compound  space group  case  method  remark  result
strontium tin oxide Sr$_{2}$SnO$_{4}$  P4$_{2}$/ncm, tetragonal  Gd replacing Sr, site fraction 1/8  CAM-B3LYP  doubtful  total spin moment m$_{s}$ of the cell 7 Bohr magnetons; maximum spin magnetic moment on a single atom 6.853 Bohr magnetons
ordered ZnSe$_{0.5}$Te$_{0.5}$  P3m1, trigonal  In replacing Zn (next to 1 Se and 3 Te), site fraction 1/18  r²SCAN+D4  doubtful  substitution energy E$_{sub}$ 1.54 eV